{"compound": "bare Cu(111)", "system": "surface Cu atom (bonded to 9 Cu, and to Sb of the adsorbate; level with the adsorbate-free surface's top heavy atom) beside reacted SbH3 (split into H2Sb (on Cu) and H (on Cu)), coverage 1.14 per nm²", "method": "PBEsol ΔSCF on r²SCAN+rVV10 geometries", "remark": "its lab check passed, but had no case like this; other products may be lower", "Cu 2p3/2 binding energy (referenced to the Fermi level, calibrated to one measured line) [eV]": 932.92, "XPS chemical shift of Cu 2p3/2 from the substrate component [eV]": 0.11}